DFT results

According to DFT (r2SCAN), AgCuSb (space group P4/nmm) has a volume per atom of 18.8 Å^3/atom.
At the MACE-MPA-0 (machine-learned potential) level, HfZr₃N₄O₂ (space group Amm2) shows a volume per atom of 18.0 Å^3/atom.
At the DFT (r2SCAN) level, Hf₂Nb₂Zn (space group I4/mmm) shows a volume per atom of 18.7 Å^3/atom.
According to PET-MAD-S 1.6 (machine-learned potential), Cu₂Al (space group P-3m1) has a volume per atom of 12.3 Å^3/atom.
At the DFT (PBEsol) level, Sc₃GeTe₂ (space group C2/c) shows a volume per atom of 23.1 Å^3/atom.
According to DFT (PBEsol), YAlN₂ (space group Pna2₁) has a volume per atom of 13.6 Å^3/atom.
According to PET-OMAD-S (machine-learned potential), PbCdSnTe₃ (space group Imm2) has a volume per atom of 30.4 Å^3/atom.
According to PET-MAD-S 1.6 (machine-learned potential), AlB₂P₂As (space group C2) has a volume per atom of 14.9 Å^3/atom.
At the hybrid DFT (HSE06) level, In₃Ga₂As₄Sb (space group Cm) shows a volume per atom of 27.3 Å^3/atom.
According to DFT (r2SCAN), Ga₂AlAs₃ (space group Cc) has a volume per atom of 22.8 Å^3/atom.
According to EAM (force field), TiCoNiAl₅ (space group I4mm) (remark: doubtful: it relaxed to a cell whose proportions differ from the given one's by over 8%) has a volume per atom of 15.4 Å^3/atom.
At the DFT (PBEsol) level, Pb₆Se₅Te (space group C2/m) shows a volume per atom of 29.3 Å^3/atom.